With PBEsol ΔSCF on r2SCAN+rVV10 geometries, we obtain for a Sb atom (in I2Sb; bonded to 2 I, and to O of the surface) of the adsorbed product of the step O-H* + SbI3 → O-SbI2* + HI on α-cristobalite SiO2(101) slab with single (Q3) silanols at a coverage of 4.9 nm⁻² (coverage = 0.61/nm2) (remark: its lab check passed, but had no case like this; its calibration, in a metal, may not carry over; the product may have lower forms; less sure, as electrons probably drifted into a level that the hole pulls down) an E_B(Sb 3d5/2) (adsorbate-free surface E_vac = 0, calibrated to one experimental line) of 536.14 eV.

Calculations on a Sb atom (bonded to 3 N, and to 2 Cu of the surface) of intact adsorbed Sb(NMe2)3 on clean (111) surface of copper (coverage = 1.14/nm2) with r2SCAN ΔSCF on r2SCAN+rVV10 geometries (remark: its lab check passed, but had no case like this; its calibration, in a metal, may not carry over) yield a binding energy of the Sb 3d5/2 photoemission line (zero at the Fermi level, calibrated using one measured line) of 527.91 eV.